Crystal & Space group & Case & Method & Remark & Lowest zone-centre optic mode frequency (negative when imaginary) [1/cm] \\
\hline
hexagonal Mo2CoNiP2 & P-62m & - & SevenNet-0 (machine-learned potential) & - & -68.48 \\
LiAlF4 & R-3m & - & SevenNet-0 (machine-learned potential) & - & -162.9 \\
tetragonal TiTaW2Mo4 & P4/mmm & - & LDA & - & 119.4 \\
alpha-HgI2 & - & +2.4% (001) biaxial strain, out-of-plane dimension fixed & PBE+D3(BJ) & - & 17.17 \\
NiPS3 & - & 2D sheet, +3% in-plane biaxial strain & LDA & doubtful & 115.6 \\
monoclinic HfW2VSi4 & Pm & - & PET-OMat-S (machine-learned potential) & - & 76.52 \\
zinc-blende FeN & F-43m & under biaxial strain of -2.4% in the (001) plane & PBEsol & - & 664.1 \\
orthorhombic TiTa2NbO8 & Cmm2 & - & PET-OMat-S (machine-learned potential) & - & 77.66 \\
cubic ZrMg3 & Pm-3m & - & PET-OMat-S (machine-learned potential) & - & 178.3 \\
Mo6PbSn & Pm-3 & - & PET-OMAD-S (machine-learned potential) & - & 96.38 \\
CaC2-II & - & - & r²SCAN & - & 92.44 \\
orthorhombic CaTiAsI & Pmm2 & - & PET-OMat-S (machine-learned potential) & doubtful: it relaxed to a cell whose proportions differ from the given one's by over 8% & 41.64 \\
rhombohedral Si3Ge3N8 & R3 & - & SevenNet-0 (machine-learned potential) & - & 163.7 \\
monoclinic BaSrTi2O6 & Cm & under biaxial strain of +1% in the (001) plane & PBEsol & - & 92.46 \\
NbP & P-6m2 & +0.5% biaxial strain in the (0001) plane & PBE & - & 318.5 \\
tetragonal ScLi2 & I4/mmm & - & PW91 & - & 244.2 \\
orthorhombic Na2CrO4 & - & - & PET-OMat-S (machine-learned potential) & - & 43.83 \\
orthorhombic SrSc2TiO6 & Imm2 & - & rigid-ion Morse (force field) & - & 130.2 \\
zinc-blende GaAs & - & under biaxial strain of +3% in the (001) plane & Tersoff (force field) & - & 324.1 \\
hexagonal TiAl & P-6m2 & -3% (0001) biaxial strain, out-of-plane dimension fixed & PBEsol & - & 186.1 \\
rhombohedral TlYS2 & R-3m & fixed TlBiS2 cell & PET-OMat-S (machine-learned potential) & - & 40.94 \\
rhombohedral Ge5Si2C3 & R3m & - & PET-OMat-S (machine-learned potential) & - & 53.79 \\
tetragonal Pb2HfZrO6 & P4/mmm & external pressure of 8 GPa & MACE-MPA-0 (machine-learned potential) & - & -117.4 \\
ZrS2 & Pca21 & -1.5% uniaxial strain along [100] & PBEsol & - & 87.75 \\
Cd4Sn2SiGeO12 & R-3 & - & MACE-MPA-0 (machine-learned potential) & - & 27.47 \\
monoclinic La3AlO6 & Cm & - & MACE-MPA-0 (machine-learned potential) & - & 70.08 \\
tetragonal Ge2SeTe & P4/mmm & - & PBEsol & - & -97.55 \\
orthorhombic TaNbP2 & Imm2 & under biaxial strain of -0.8% in the (001) plane & PBE & - & 160.0 \\
orthorhombic LiInOTe & Pmm2 & - & LDA & - & 57.57 \\
rhombohedral In3GaAs4 & R3m & under biaxial strain of +0.8% in the (0001) plane & r²SCAN & - & 37.95 \\
cubic Ba2TiSnO6 & Fm-3m & under biaxial strain of -1.2% in the (001) plane & rigid-ion Morse (force field) & - & 125.7 \\
tetragonal AgIn3As2Se2 & P-4m2 & - & PBEsol & - & 29.70 \\